Simulation summary

With DD-r²SCAN, we obtain for a Cd–vacancy defect pair (Cd_Ga–V_N) in gallium(III) nitride (total magnetic moment 1 μB for q = +1 and 0 μB for q = 0) (remark: one charge is never the lowest (negative U)) a (1+/0) charge transition level above the VBM of 0.85 eV and a (1+/0) charge transition level below the CBM of 2.84 eV. Calculations on a Sn–H defect pair (Sn_Hf–Hᵢ) in monoclinic hafnia (defect charge of -1) with r2SCAN yield a 2-atom average of the O net atomic charge (Bader) at 2.9 Å from the defect center of -1.33 e, a Bader charge of one O atom 3.4 Å from the defect center of -1.35 e, a 2-atom average of the O net atomic charge (Bader) at 3.6 Å from the defect center of -1.31 e, a Bader charge of one Hf atom 3.8 Å from the defect center of 2.59 e, a Bader charge of one O atom 3.9 Å from the defect center of -1.29 e and a Bader charge of one O atom 4.1 Å from the defect center of -1.28 e. Calculations on SiCl4 adsorbed on diamond(100)-(2×1), with one H on each dimer atom (coverage 0.99 per nm², intact) with RPA@PBEsol//r²SCAN+rVV10 (remark: not checked against measurements) yield an energy of adsorption, negative when adsorption is favorable of -0.27 eV. With rev-vdW-DF2, we obtain for cyclo[C(CHCH)CHCHCHCH]* + O* → cyclo[C(CHC)CHCHCHCH]* + OH* on Ir(111) a C-H bond length in the transition state (breaking bond) of 1.39 angstrom, a transition-state H–O distance for the bond being formed of 1.26 angstrom, a TS imaginary mode frequency with a frozen slab (absolute value) of 1602 cm-1, a net charge on the adsorbate at the saddle point (Bader partitioning) of -0.99 e and a ZPE difference between transition state and initial state of -0.16 eV. Calculations on one Pd atom on free-standing pristine monolayer 1H-WSe₂, at 2% biaxial tension (transition state for permeation through the layer) with r²SCAN+rVV10 yield an out-of-plane distance from the centre plane of the sheet of 1.55 angstrom, a net Bader charge of Pd of -0.09 e, an atomic moment of palladium by Hirshfeld analysis of 0.00 μB, a total spin magnetic moment of 0 μB, a minimum Pd–Se distance of 2.32 angstrom and a minimum Pd–W distance of 2.40 angstrom. With r²SCAN+rVV10//rev-vdW-DF2, we obtain for the reaction Ru(C6H6)(chd)(g) + 24 H2O(g) → Ru(s) + 12 CO2(g) + 31 H2(g) (chd: 1,3-cyclohexadiene) (remark: this method missed its lab check, putting depositions too far uphill) a reaction energy without zero-point or thermal corrections of 12.47 eV, a Gibbs free energy change at 200 °C for gaseous reactants and products each at 1 bar of -2.12 eV, a Gibbs free energy change at 300 °C for gaseous reactants and products each at 1 bar of -4.03 eV and a Gibbs free energy change at 400 °C for gaseous reactants and products each at 1 bar of -6.03 eV. With rev-vdW-DF2, we obtain for the dissociation of adsorbed CH₃C(CH₃)N into adsorbed CH₃C(CH₂)N and H on Ni(111) a C-H bond length in the transition state (breaking bond) of 1.55 angstrom, a TS imaginary mode frequency with a frozen slab (absolute value) of 1000 cm-1, a net charge on the adsorbate at the saddle point (Bader partitioning) of -0.63 e and a ZPE difference between transition state and initial state of -0.17 eV. Calculations on interstitial N in ZrO2 (space group Pca21) with r²SCAN with HSE06 band edges (remark: a lower state may be missing) yield a zero-phonon line energy E_ZPL for capture of an electron by the defect with charge 0 of 2.77 eV, a relaxation energy for electron capture in charge state 0 of 1.07 eV, an average phonon energy for electron capture in charge state 0 of 86 meV, a lower limit on the Huang–Rhys factor for electron capture by a center of charge 0 of 12.5, a classical ΔEb for nonradiative electron capture at charge 0 of 0.67 eV and an emission linewidth at 300 K for electron capture by the 0 charge state of 0.74 eV. Calculations on trimethylindium adsorbed on a full inhibitor layer of (dimethylamino)trimethylsilane (bound by SiMe3(NMe2) + H* → SiC3H9* + C2H7N; 2.8 per nm²) on amorphous SiO2 with 4.1 OH per nm² (1.45 nm² cell, gas at 10 Pa) with transition-state theory on HSE06-D3(BJ)//r²SCAN+rVV10 (remark: not checked against measurements; one patch of a glass that a learned potential made; the slab has a lower form; with estimated vibrations) yield a log₁₀ of the equilibrium fractional surface coverage of the undissociated molecule at 250 °C, reactions excluded of -7.3. With rev-vdW-DF2, we obtain for MgCp2 adsorbed on bare Rh(111) (non-dissociative adsorption, θ = 1.01 nm⁻²) (remark: partly dissociated, with a bond stretched by over 18%; at best metastable, as a reacted form is lower in r2SCAN+rVV10) a shortest bond from adsorbate Mg to surface Rh of 2.62 angstrom. With rev-vdW-DF2//r²SCAN+rVV10, we obtain for the ligand transfer O* + Hacac → O-H* + acac*, which hands acac to a top Mo atom (originally bonded to 6 O) on unmodified α-MoO₃(010) surface (1.29 nm² surface cell) (remark: not checked against measurements; the slab may be too thin) a reactant adsorption energy before reaction (negative means binding) of -0.32 eV, a reaction energy relative to the separated reactants of 0.22 eV and a product energy relative to the isolated reactants, at the most favourable site found of 0.03 eV. With r²SCAN + Boltzmann transport with a constant mean free path, we obtain for CaCu5-type Cu₅La (space group P6/mmm) (r2SCAN-optimized geometry) (remark: not checked against measurements) a Δρ⊥/ρ0 (orbital, averaged over three axes, Bλ = 100 T·nm) of 2.4 %, a Δρ⊥/ρ0 (orbital, averaged over three axes, Bλ = 1000 T·nm) of 54 %, an orbital Δρ/ρ (B ∥ I, three-axis average, Bℓ = 100 T nm) of 1.1 % and an orbital Δρ/ρ (B ∥ I, three-axis average, Bℓ = 1000 T nm) of 17 %. With LAK + Boltzmann transport, we obtain for Ni-terminated δ-Ni2Si(001) with a flat, clean surface (terminated with the top layer 0.38 Å above the next ((Si)) layer, (1×1) surface cell) (remark: the same calculation in r2SCAN missed its lab check on pure metals) a 1 − p, with p the Fuchs specularity parameter (0 for specular reflection) of 0.235, a ⟨Δρ·d⟩ per surface, average over current directions, thick film of 4.33 μΩ cm nm, a Δρ·d per surface, thick-film limit, I ∥ [010] of 5.62 μΩ cm nm, a Δρ·d per surface, thick-film limit, I ∥ [100] of 3.04 μΩ cm nm, a 1 - p, unrelaxed (0 for a specular surface) of 0.231 and a (ρ − ρ_bulk)·d per surface of a thick film in the fully diffuse limit of 18.38 μΩ cm nm. Calculations on an O atom (bonded to 1 In, 1 Ga and 2 Zn; 3.31 Å from the defect) at an O vacancy holding two H (charge 0; as two H on metals; the missing O was bonded to 3 In and 1 Ga; nearest metals Ga at 1.9 Å, In at 2.3 Å, In at 2.4 Å, In at 2.8 Å and In at 3.6 Å) in low-density amorphous InGaZnO₄ (5.53 g/cm³) with r2SCAN (remark: not checked against measurements; a learned potential made the glass; includes a lasting rearrangement of the glass; with the core hole its sign may differ) yield an initial-state contribution to the O 1s binding energy shift from the average over O atoms in the defect-free film of -0.04 eV and an initial-state contribution to the O 1s binding energy shift, referenced to the same atom with no defect present of 0.09 eV. With HSE06-D3(BJ)//r²SCAN+rVV10, we obtain for the etch step SF4(g) → F (on 1 Si) + SF3 (on 2 N), with the surface's N-Si and N-Si parted (SF4 breaking its S-F bond) on β-Si₃N₄(10-10) surface without terminating groups (1.32 nm² surface cell) (remark: not checked against measurements) a product energy relative to the separated reactants of -4.28 eV. With r2SCAN, we obtain for an O atom (bonded to 3 In and 1 Zn; 2.77 Å from the defect) at interstitial H (charge -1; as H on metal; nearest metals Zn at 1.6 Å, In at 2.0 Å, In at 3.3 Å, Ga at 3.4 Å and In at 3.6 Å) in amorphous In-Ga-Zn oxide (In:Ga:Zn = 2:2:1) (remark: not checked against measurements; a learned potential made the glass; usually not the lowest form at this charge; includes a lasting rearrangement of the glass; without the cell's charged background, about 0.2 eV higher per unit of positive charge; with the core hole its sign may differ) an initial-state contribution to the O 1s binding energy shift from the average over O atoms in the defect-free film of -0.15 eV and an initial-state contribution to the O 1s binding energy shift, referenced to the same atom with no defect present of -0.15 eV. With HSE06, we obtain for Mo substitutional at the W site of freestanding single-layer 2H-WTe₂ (remark: such sites, shapes and spins missed their lab check) an overall spin moment when the charge is 0 of 0.0 μB, a nearest-neighbor Mo–Te distance in charge state 0 of 2.71 angstrom and a q_Bader(Mo), charge state 0 of 0.64 e. With RPBE//rev-vdW-DF2, we obtain for CH₃C(CH₂)CH₃ on the (111) surface of copper (remark: the same calculation in rev-vdW-DF2 missed its lab check) an Ead (negative = bound) of 0.34 eV and a ΔEf [CH₄(g)/H₂(g) reference] of 4.02 eV. With r2SCAN, we obtain for N on O's site in amorphous In-Ga oxide (In:Ga = 2:1) (at an O site originally bonded to Ga at 1.92 Å, Ga at 1.94 Å, In at 2.06 Å) (remark: a learned potential made the glass; not checked against measurements, and a related check on crystals missed; a single hole may be bound too weakly; one site in one model; in a larger cell the conduction band may take its electrons) a (0/1−) charge transition level below the CBM of -0.07 eV and a (0/1−) charge transition level above the VBM of 1.49 eV. With PBEsol, we obtain for cation–anion codoped Pca2₁ HfO₂ (Y on 6.25% of cation sites, F on 3.12% of anion sites) (zero stress, single Hf₃₀Y₂O₆₂F₂ SQS, single domain, axis 1 ∥ long axis, axis 3 ∥ P (fluorite reference)) (remark: not checked against measurements) a piezoelectric charge coefficient (d33) of -2.0 pm/V, a piezoelectric charge coefficient (d31) of -2.6 pm/V, a piezoelectric charge coefficient (d32) of -1.9 pm/V, a piezoelectric charge coefficient (d15) of -2.7 pm/V, a piezoelectric charge coefficient (d24) of 7.4 pm/V and a substrate-clamped piezoelectric response d33,f along c of -3.41 pm/V. Calculations on substitutional defect H_S in an unsupported 1T-HfS₂ sheet one monolayer thick with rev-vdW-DF2 (remark: depends on the cell's size; not checked against measurements) yield an E_f (q = 0) relative to H₂ gas and α-S of 2.42 eV. Calculations on the reaction [Si(H₂SiO₄)(OH)₃]⁻ + H₄SiO₄ ⇌ [Si(H₂SiO₄)(H₃SiO₄)(OH)₂]⁻ + H₂O in aqueous solution (ligand, in any protonation state: silicate) with r²SCAN-D4/SMD//B3LYP-D4 with 12 explicit outer waters (remark: not checked against measurements, and ωB97M-V/SMD's mean absolute error on binding constants is 1.8 log units) yield a common logarithm of the reaction equilibrium constant at 25 °C of 2.9. With r²SCAN+rVV10//rev-vdW-DF2, we obtain for the reaction TiF3* → TiF2* + F* on N/Ti-terminated TiN(100) (remark: the same calculation in rev-vdW-DF2 missed its lab check) an activation energy from the adsorbed reactant of 1.35 eV. Calculations on gaseous SiFBr (name: bromofluorosilylene) with binary-encounter-Bethe (BEB) theory on Hartree-Fock orbitals with an ωB97M-V threshold (remark: not checked against measurements) yield an electron-impact total ionization cross section (TICS) at 100 eV of 7.37 Å², an electron-impact total ionization cross section (TICS) at 200 eV of 5.75 Å², an electron-impact total ionization cross section (TICS) at 500 eV of 3.35 Å² and an electron-impact total ionization cross section (TICS) at 1000 eV of 2.03 Å². With RPBE on r²SCAN+rVV10 geometries, we obtain for one Ga atom on free-standing monolayer 1T-HfS2 with two S vacancies, one in each face and as close as they can be (remark: the same calculation in r2SCAN+rVV10 missed its lab check) a binding energy at the most stable site, relative to the free atom (positive = bound) of 1.83 eV and an energy relative to an adatom on the pristine sheet at its deepest site of 0.00 eV. With ωB97M-V//PBE0-D3(BJ), we obtain for the gas-phase reaction BH2(CF3) → BH + CHF3 (remark: not checked against measurements) a 298 K reaction enthalpy of 335.7 kJ mol⁻¹, a Gibbs free energy of reaction at 298 K and 1 bar of 298 kJ mol⁻¹, a Gibbs free energy of reaction at 500 K and 1 bar of 272 kJ mol⁻¹ and a Gibbs free energy of reaction at 700 K and 1 bar of 248 kJ mol⁻¹. Calculations on an O atom (bonded to 2 In and 1 Ga; 3.72 Å from the defect) at interstitial H (charge +1; as a hydroxyl; nearest metals Ga at 2.4 Å, Zn at 2.5 Å, Zn at 2.6 Å, Zn at 2.8 Å and Ga at 2.9 Å) in amorphous In-Ga-Zn oxide (In:Ga:Zn = 1:1:2) with LAK on r²SCAN geometries (remark: such values missed their lab check; a learned potential made the glass; the sign means little, as η is near 1) yield a ¹⁷O QCC (C_Q) of -3.82 MHz. With ωB97M-V/SMD//B3LYP-D4 with no outer waters and a literature proton hydration energy, we obtain for the aqueous half-reaction [Cu(C2H8N2)2(H2O)2]²⁺ + e⁻ ⇌ [Cu(C2H8N2)2]⁺ + 2 H2O (ligand, in any protonation state: ethylenediamine) (remark: this method missed its lab check; the method's mean absolute error on like measurements is 0.49 V) a standard electrode potential vs SHE of -0.09 V. Calculations on a free-standing 3.05 nm thick (110) film of Ag (space group Fm-3m) (21 atomic layers) with PBEsol + non-self-consistent spin-orbit coupling on rescaled r²SCAN geometries yield a g(EF), electronic density of states per atom at the Fermi level of 0.289 states/(eV atom). Calculations on the gas-phase reaction Si(CH2Ph)(OMe)3 → Si(OMe)3 + CH2Ph with PBE0-D3(BJ) yield a bond dissociation energy at 298 K (as an enthalpy) of 337.4 kJ mol⁻¹ and a ΔS_rxn at 298 K and 1 bar of 194 J/(mol K). With LAK on r²SCAN geometries, we obtain for R3m-phase InGaZnO₄ doped on the Ga site at Sn/(Sn + Ga) = 11.1 at.% (1.4×10²¹ Sn atoms/cm³) (crystalline, separate Ga and Zn layers, periodic dopants (q = 0), undoped r2SCAN cell, w/o SOC) (remark: the same calculation in HSE06 missed its lab check) a Fermi level relative to the valence band maximum of 3.119 eV, a shift of the absorption edge to higher energy of 1.152 eV, an optical effective mass of electrons m*_opt of 0.471 m0 and a bare plasma frequency ωp of 2.00 eV. With PBE0-D3(BJ), we obtain for gaseous Ni(CO)3(NCMe) (NCMe: acetonitrile) a total dipole moment of 6.87 D, an orbital energy of the HOMO of -6.47 eV, a computed H-L gap of 5.64 eV, a zero-point energy (ZPE) of 186.3 kJ mol⁻¹, a standard molar entropy at 298 K of 462 J/(mol K) and a harmonic wavenumber of the most intense infrared absorption of 2105 cm-1.